Calculated properties

compound & space group & functional & result \\
\hline
HfTaCu & P4/nmm & r2SCAN & 5d-projected local density of states at the Fermi level per eV per hafnium atom 0.85; 5d-projected local density of states at the Fermi level per eV per tantalum atom 0.96; 3d-projected local density of states at the Fermi level per eV per copper atom 0.071 \\
Ga$_8$Mg & I4/mmm & r2SCAN & 4s-projected local density of states at the Fermi level per eV per gallium atom 0.12; 4p-projected local density of states at the Fermi level per eV per gallium atom 0.25 \\
Sn$_3$PdBa$_3$ & C2/m & r2SCAN & 5d-projected local density of states at the Fermi level per eV per barium atom 0.25; 4d-projected local density of states at the Fermi level per eV per palladium atom 0.14; 5s-projected local density of states at the Fermi level per eV per tin atom 0.004; 5p-projected local density of states at the Fermi level per eV per tin atom 0.27 \\
SnTiHfC & P$\bar{3}$m1 & r2SCAN & 5d-projected local density of states at the Fermi level per eV per hafnium atom 0.72; 3d-projected local density of states at the Fermi level per eV per titanium atom 0.76; 5s-projected local density of states at the Fermi level per eV per tin atom 0.022; 5p-projected local density of states at the Fermi level per eV per tin atom 0.21; 2p-projected local density of states at the Fermi level per eV per carbon atom 0.053 \\